{"formula": "Sn2PbSiO8", "sg": "Cmmm", "xc": "DFT-r2SCAN", "enthalpy of formation [eV atom⁻¹]": -1.81}
{"formula": "ZnGa4P4S", "sg": "R3m", "xc": "DFT (LDA)", "remark": "doubtful: it includes the strain energy of another functional's geometry", "enthalpy of formation [eV atom⁻¹]": -0.51}
{"formula": "Fr2Mn2BrCl5", "sg": "Amm2", "xc": "SCAN+rVV10", "remark": "not the ground state; doubtful: it includes the strain energy of another functional's geometry", "enthalpy of formation [eV atom⁻¹]": -1.90}
{"formula": "NiWP2", "sg": "P63/mmc", "xc": "PET-OMat-S (machine-learned potential)", "enthalpy of formation [eV atom⁻¹]": -0.45}
{"formula": "Cd3ZnO4", "sg": "Cmmm", "xc": "revTPSS", "remark": "doubtful: it includes the strain energy of another functional's geometry", "enthalpy of formation [eV atom⁻¹]": -1.08}
{"formula": "LiHfPtGa", "sg": "F-43m", "xc": "DFT-PBEsol", "enthalpy of formation [eV atom⁻¹]": -0.84}
{"formula": "Pt2Ag3", "sg": "R-3m", "xc": "AM05", "remark": "doubtful: it includes the strain energy of another functional's geometry", "enthalpy of formation [eV atom⁻¹]": -0.03}
{"formula": "Ta4CN", "sg": "P-3m1", "xc": "SevenNet-l3i5 (machine-learned potential)", "enthalpy of formation [eV atom⁻¹]": -0.72}